- ZnSnAsP (Cc): r2SCAN (remark: without LO-TO splitting) highest-frequency Γ mode without LO–TO splitting 334 cm-1
- CuZnGaSe₃ (Cm), calculated at 600 K: r2SCAN lattice thermal conductivity 3.6 W/m·K, k_L (no isotope scattering) 3.6 W/m·K, lattice thermal conductivity at a grain size of 100 nm 2.1 W/m·K, lattice thermal diffusivity α_L 1.9 mm²/s, ρc_v 1.84 MJ/(m³ K), heat-capacity-weighted anharmonic phonon linewidth as a percentage of frequency 4.5
- ZrMn₆Sn₆ (P6/mmm): r2SCAN u_rms,∥c(Zr, 298 K) 0.099 Å, u_rms of Zr perpendicular to c at 298 K 0.085 Å, u_rms,∥c(Mn, 298 K) 0.086 Å, u_rms of Mn perpendicular to c at 298 K 0.087 Å, u_rms,∥c(Sn, 298 K) 0.078 Å, u_rms of Sn perpendicular to c at 298 K 0.088 Å
- CuFeCr4S8 (F-43m): r2SCAN magnetization M 0.50 μB per atom [experimental value: Fe0.5Cu0.5Cr2S4 (alloy, cation-ordered spinel, F-43m): saturation moment per atom 0.247 μB (298 K, room temperature, not low-temperature saturation, vibrating sample magnetometer)]